α-cristobalite SiO2(101) with 4.9 single silanols per nm², O atom (in C5H7NiO2; bonded to C and Ni; one of 2 alike) of the adsorbed product of the step O-H* + Ni(acac)2 → O-Ni(acac)* + Hacac, coverage 0.61 per nm² by r2SCAN+rVV10 (remark: the product may have lower forms) → internuclear distance of the oxygen-carbon bond 1.27 Å, internuclear distance of the oxygen-nickel bond 1.91 Å, height along the surface normal, measured from the adsorbate-free slab's topmost heavy atom 2.5 Å